Crystal  System  Theory  Remark  Electron-impact TICS at 8 eV [Å²]  Electron-impact TICS at 10 eV [Å²]  Electron-impact TICS at 12 eV [Å²]  Electron-impact TICS at 15 eV [Å²]  Electron-impact TICS at 20 eV [Å²]  Electron-impact TICS at 30 eV [Å²]
gaseous Ti(NEtMe)3  name: tris(ethylmethylamido)titanium  binary-encounter-Bethe (BEB) theory on G0W0 levels//ωB97X-D3(BJ)  not checked against measurements  0.217  1.48  3.03  7.04  15.8  28.3